gaseous Ge(allyl)Cl3, name: (allyl)trichlorogermane | G0W0@ωB97X-D3(BJ)//ωB97X-D3(BJ) | binding energy of occupied level 7 (counted from the highest, with levels of like energy grouped): 14.1 eV | binding energy of occupied level 8 (counted from the highest, with levels of like energy grouped): 14.7 eV | binding energy of occupied level 9 (counted from the highest, with levels of like energy grouped): 15.6 eV | binding energy of occupied level 10 (counted from the highest, with levels of like energy grouped): 16.8 eV | binding energy of occupied level 11 (counted from the highest, with levels of like energy grouped): 17.9 eV | binding energy of occupied level 12 (counted from the highest, with levels of like energy grouped): 19.3 eV
gaseous Mn(MeCp)(CO)3, name: tricarbonyl(methylcyclopentadienyl)manganese | G0W0@ωB97X-D3(BJ)//ωB97X-D3(BJ) (remark: not checked against measurements) | binding energy of occupied level 7 (counted from the highest, with levels of like energy grouped): 14.4 eV | binding energy of occupied level 8 (counted from the highest, with levels of like energy grouped): 15.0 eV | binding energy of occupied level 9 (counted from the highest, with levels of like energy grouped): 15.1 eV | binding energy of occupied level 10 (counted from the highest, with levels of like energy grouped): 15.4 eV | binding energy of occupied level 11 (counted from the highest, with levels of like energy grouped): 15.7 eV | binding energy of occupied level 12 (counted from the highest, with levels of like energy grouped): 16.0 eV
gaseous Mn(CO)4, name: tetracarbonylmanganese | G0W0@ωB97X-D3(BJ)//ωB97X-D3(BJ) (remark: not checked against measurements; a ground state's spin is unsure) | binding energy of occupied level 7 (counted from the highest, with levels of like energy grouped): 14.7 eV | binding energy of occupied level 8 (counted from the highest, with levels of like energy grouped): 15.7 eV | binding energy of occupied level 9 (counted from the highest, with levels of like energy grouped): 16.0 eV | binding energy of occupied level 10 (counted from the highest, with levels of like energy grouped): 16.3 eV | binding energy of occupied level 11 (counted from the highest, with levels of like energy grouped): 16.6 eV | binding energy of occupied level 12 (counted from the highest, with levels of like energy grouped): 18.9 eV
gaseous Zr(OtBu)2, name: bis(tert-butoxo)zirconium | G0W0@ωB97X-D3(BJ)//ωB97X-D3(BJ) (remark: not checked against measurements; spin-contaminated) | binding energy of occupied level 7 (counted from the highest, with levels of like energy grouped): 13.5 eV | binding energy of occupied level 8 (counted from the highest, with levels of like energy grouped): 14.1 eV | binding energy of occupied level 9 (counted from the highest, with levels of like energy grouped): 15.5 eV | binding energy of occupied level 10 (counted from the highest, with levels of like energy grouped): 15.9 eV | binding energy of occupied level 11 (counted from the highest, with levels of like energy grouped): 18.2 eV | binding energy of occupied level 12 (counted from the highest, with levels of like energy grouped): 18.5 eV
gaseous Hf(MeCp)(NMe2), name: (dimethylamido)(methylcyclopentadienyl)hafnium | G0W0@ωB97X-D3(BJ)//ωB97X-D3(BJ) (remark: not checked against measurements; a ground state's spin is unsure; spin-contaminated) | binding energy of occupied level 7 (counted from the highest, with levels of like energy grouped): 12.9 eV | binding energy of occupied level 8 (counted from the highest, with levels of like energy grouped): 13.2 eV | binding energy of occupied level 9 (counted from the highest, with levels of like energy grouped): 13.5 eV | binding energy of occupied level 10 (counted from the highest, with levels of like energy grouped): 13.6 eV | binding energy of occupied level 11 (counted from the highest, with levels of like energy grouped): 14.6 eV | binding energy of occupied level 12 (counted from the highest, with levels of like energy grouped): 14.7 eV
gaseous PdCl2(cod), name: dichloro(1,5-cyclooctadiene)palladium | G0W0@ωB97X-D3(BJ)//ωB97X-D3(BJ) (remark: not checked against measurements) | binding energy of occupied level 7 (counted from the highest, with levels of like energy grouped): 11.4 eV | binding energy of occupied level 8 (counted from the highest, with levels of like energy grouped): 12.3 eV | binding energy of occupied level 9 (counted from the highest, with levels of like energy grouped): 12.3 eV | binding energy of occupied level 10 (counted from the highest, with levels of like energy grouped): 12.3 eV | binding energy of occupied level 11 (counted from the highest, with levels of like energy grouped): 12.7 eV | binding energy of occupied level 12 (counted from the highest, with levels of like energy grouped): 13.7 eV
gaseous GeMe2(CF3), name: dimethyl(trifluoromethyl)germanium | G0W0@ωB97X-D3(BJ)//ωB97X-D3(BJ) (remark: not checked against measurements) | binding energy of occupied level 7 (counted from the highest, with levels of like energy grouped): 14.6 eV | binding energy of occupied level 8 (counted from the highest, with levels of like energy grouped): 14.7 eV | binding energy of occupied level 9 (counted from the highest, with levels of like energy grouped): 14.7 eV | binding energy of occupied level 10 (counted from the highest, with levels of like energy grouped): 14.7 eV | binding energy of occupied level 11 (counted from the highest, with levels of like energy grouped): 14.9 eV | binding energy of occupied level 12 (counted from the highest, with levels of like energy grouped): 15.0 eV
gaseous MoCl4(OtBu), name: (tert-butoxo)tetrachloromolybdenum | G0W0@ωB97X-D3(BJ)//ωB97X-D3(BJ) (remark: not checked against measurements) | binding energy of occupied level 7 (counted from the highest, with levels of like energy grouped): 11.5 eV | binding energy of occupied level 8 (counted from the highest, with levels of like energy grouped): 12.2 eV | binding energy of occupied level 9 (counted from the highest, with levels of like energy grouped): 12.5 eV | binding energy of occupied level 10 (counted from the highest, with levels of like energy grouped): 13.2 eV | binding energy of occupied level 11 (counted from the highest, with levels of like energy grouped): 13.3 eV | binding energy of occupied level 12 (counted from the highest, with levels of like energy grouped): 13.7 eV
gaseous V(NH2)3, name: triamidovanadium | G0W0@ωB97X-D3(BJ)//ωB97X-D3(BJ) (remark: not checked against measurements) | binding energy of occupied level 7 (counted from the highest, with levels of like energy grouped): 12.3 eV | binding energy of occupied level 8 (counted from the highest, with levels of like energy grouped): 12.6 eV | binding energy of occupied level 9 (counted from the highest, with levels of like energy grouped): 13.2 eV | binding energy of occupied level 10 (counted from the highest, with levels of like energy grouped): 13.4 eV | binding energy of occupied level 11 (counted from the highest, with levels of like energy grouped): 15.8 eV | binding energy of occupied level 12 (counted from the highest, with levels of like energy grouped): 25.4 eV
gaseous POBr3, name: tribromooxophosphorus | G0W0@ωB97X-D3(BJ)//ωB97X-D3(BJ) | binding energy of occupied level 7 (counted from the highest, with levels of like energy grouped): 19.2 eV
gaseous FeCl2, name: iron dichloride | G0W0@ωB97X-D3(BJ)//ωB97X-D3(BJ) (remark: not checked against measurements) | binding energy of occupied level 7 (counted from the highest, with levels of like energy grouped): 12.7 eV | binding energy of occupied level 8 (counted from the highest, with levels of like energy grouped): 13.3 eV | binding energy of occupied level 9 (counted from the highest, with levels of like energy grouped): 14.0 eV | binding energy of occupied level 10 (counted from the highest, with levels of like energy grouped): 14.4 eV | binding energy of occupied level 11 (counted from the highest, with levels of like energy grouped): 15.2 eV | binding energy of occupied level 12 (counted from the highest, with levels of like energy grouped): 15.7 eV
gaseous CrO2Cl2, name: dichlorodioxochromium | G0W0@ωB97X-D3(BJ)//ωB97X-D3(BJ) (remark: not checked against measurements) | binding energy of occupied level 7 (counted from the highest, with levels of like energy grouped): 14.8 eV | binding energy of occupied level 8 (counted from the highest, with levels of like energy grouped): 15.1 eV | binding energy of occupied level 9 (counted from the highest, with levels of like energy grouped): 15.4 eV | binding energy of occupied level 10 (counted from the highest, with levels of like energy grouped): 15.9 eV | binding energy of occupied level 11 (counted from the highest, with levels of like energy grouped): 16.1 eV | binding energy of occupied level 12 (counted from the highest, with levels of like energy grouped): 25.7 eV
gaseous RuHCl3, name: trichlorohydridoruthenium | G0W0@ωB97X-D3(BJ)//ωB97X-D3(BJ) (remark: not checked against measurements; a ground state's spin is unsure) | binding energy of occupied level 7 (counted from the highest, with levels of like energy grouped): 25.3 eV
gaseous IrF4, name: iridium tetrafluoride | G0W0@ωB97X-D3(BJ)//ωB97X-D3(BJ) (remark: not checked against measurements) | binding energy of occupied level 7 (counted from the highest, with levels of like energy grouped): 15.4 eV | binding energy of occupied level 8 (counted from the highest, with levels of like energy grouped): 15.6 eV | binding energy of occupied level 9 (counted from the highest, with levels of like energy grouped): 16.0 eV | binding energy of occupied level 10 (counted from the highest, with levels of like energy grouped): 16.4 eV | binding energy of occupied level 11 (counted from the highest, with levels of like energy grouped): 16.5 eV | binding energy of occupied level 12 (counted from the highest, with levels of like energy grouped): 16.7 eV
gaseous MnCl(CO)4, name: tetracarbonylchloromanganese | G0W0@ωB97X-D3(BJ)//ωB97X-D3(BJ) (remark: not checked against measurements) | binding energy of occupied level 7 (counted from the highest, with levels of like energy grouped): 15.1 eV | binding energy of occupied level 8 (counted from the highest, with levels of like energy grouped): 15.2 eV | binding energy of occupied level 9 (counted from the highest, with levels of like energy grouped): 15.4 eV | binding energy of occupied level 10 (counted from the highest, with levels of like energy grouped): 16.4 eV | binding energy of occupied level 11 (counted from the highest, with levels of like energy grouped): 16.9 eV | binding energy of occupied level 12 (counted from the highest, with levels of like energy grouped): 17.4 eV
gaseous Co(O)H, name: hydridooxocobalt | G0W0@ωB97X-D3(BJ)//ωB97X-D3(BJ) (remark: not checked against measurements) | binding energy of occupied level 7 (counted from the highest, with levels of like energy grouped): 14.1 eV | binding energy of occupied level 8 (counted from the highest, with levels of like energy grouped): 15.1 eV | binding energy of occupied level 9 (counted from the highest, with levels of like energy grouped): 15.5 eV | binding energy of occupied level 10 (counted from the highest, with levels of like energy grouped): 16.1 eV | binding energy of occupied level 11 (counted from the highest, with levels of like energy grouped): 27.7 eV | binding energy of occupied level 12 (counted from the highest, with levels of like energy grouped): 30.0 eV
gaseous Au(PMe3), name: (trimethylphosphine)gold | G0W0@ωB97X-D3(BJ)//ωB97X-D3(BJ) (remark: not checked against measurements) | binding energy of occupied level 7 (counted from the highest, with levels of like energy grouped): 12.3 eV | binding energy of occupied level 8 (counted from the highest, with levels of like energy grouped): 12.6 eV | binding energy of occupied level 9 (counted from the highest, with levels of like energy grouped): 14.4 eV | binding energy of occupied level 10 (counted from the highest, with levels of like energy grouped): 14.8 eV | binding energy of occupied level 11 (counted from the highest, with levels of like energy grouped): 15.5 eV | binding energy of occupied level 12 (counted from the highest, with levels of like energy grouped): 15.9 eV
gaseous ZrCl3(dmae), name: trichloro(2-dimethylaminoethoxo)zirconium | G0W0@ωB97X-D3(BJ)//ωB97X-D3(BJ) (remark: not checked against measurements) | binding energy of occupied level 7 (counted from the highest, with levels of like energy grouped): 12.5 eV | binding energy of occupied level 8 (counted from the highest, with levels of like energy grouped): 12.8 eV | binding energy of occupied level 9 (counted from the highest, with levels of like energy grouped): 13.8 eV | binding energy of occupied level 10 (counted from the highest, with levels of like energy grouped): 14.3 eV | binding energy of occupied level 11 (counted from the highest, with levels of like energy grouped): 14.9 eV | binding energy of occupied level 12 (counted from the highest, with levels of like energy grouped): 15.1 eV
gaseous GeMeF3, name: trifluoro(methyl)germane | G0W0@ωB97X-D3(BJ)//ωB97X-D3(BJ) | binding energy of occupied level 7 (counted from the highest, with levels of like energy grouped): 19.8 eV
gaseous Nb(OEt)4, name: tetraethoxoniobium | G0W0@ωB97X-D3(BJ)//ωB97X-D3(BJ) (remark: not checked against measurements) | binding energy of occupied level 7 (counted from the highest, with levels of like energy grouped): 11.1 eV | binding energy of occupied level 8 (counted from the highest, with levels of like energy grouped): 11.4 eV | binding energy of occupied level 9 (counted from the highest, with levels of like energy grouped): 13.2 eV | binding energy of occupied level 10 (counted from the highest, with levels of like energy grouped): 13.4 eV | binding energy of occupied level 11 (counted from the highest, with levels of like energy grouped): 13.6 eV | binding energy of occupied level 12 (counted from the highest, with levels of like energy grouped): 14.2 eV
gaseous AlMe(NiPr2), name: (diisopropylamido)(methyl)aluminium | G0W0@ωB97X-D3(BJ)//ωB97X-D3(BJ) (remark: not checked against measurements) | binding energy of occupied level 7 (counted from the highest, with levels of like energy grouped): 12.0 eV | binding energy of occupied level 8 (counted from the highest, with levels of like energy grouped): 12.0 eV | binding energy of occupied level 9 (counted from the highest, with levels of like energy grouped): 12.6 eV | binding energy of occupied level 10 (counted from the highest, with levels of like energy grouped): 13.3 eV | binding energy of occupied level 11 (counted from the highest, with levels of like energy grouped): 13.6 eV | binding energy of occupied level 12 (counted from the highest, with levels of like energy grouped): 13.8 eV
gaseous IrCp(CNMe), name: (cyclopentadienyl)(methyl isocyanide)iridium | G0W0@ωB97X-D3(BJ)//ωB97X-D3(BJ) (remark: not checked against measurements; a ground state's spin is unsure) | binding energy of occupied level 7 (counted from the highest, with levels of like energy grouped): 9.4 eV | binding energy of occupied level 8 (counted from the highest, with levels of like energy grouped): 9.9 eV | binding energy of occupied level 9 (counted from the highest, with levels of like energy grouped): 10.3 eV | binding energy of occupied level 10 (counted from the highest, with levels of like energy grouped): 12.4 eV | binding energy of occupied level 11 (counted from the highest, with levels of like energy grouped): 12.9 eV | binding energy of occupied level 12 (counted from the highest, with levels of like energy grouped): 13.1 eV
gaseous SeCl(SH), name: chloro(sulfanyl)selenium | G0W0@ωB97X-D3(BJ)//ωB97X-D3(BJ) | binding energy of occupied level 7 (counted from the highest, with levels of like energy grouped): 15.3 eV
gaseous CH3CF2, name: 1,1-difluoroethyl radical | G0W0@ωB97X-D3(BJ)//ωB97X-D3(BJ) (remark: not checked against measurements) | binding energy of occupied level 7 (counted from the highest, with levels of like energy grouped): 15.7 eV | binding energy of occupied level 8 (counted from the highest, with levels of like energy grouped): 15.9 eV | binding energy of occupied level 9 (counted from the highest, with levels of like energy grouped): 16.4 eV | binding energy of occupied level 10 (counted from the highest, with levels of like energy grouped): 17.5 eV | binding energy of occupied level 11 (counted from the highest, with levels of like energy grouped): 18.1 eV | binding energy of occupied level 12 (counted from the highest, with levels of like energy grouped): 18.5 eV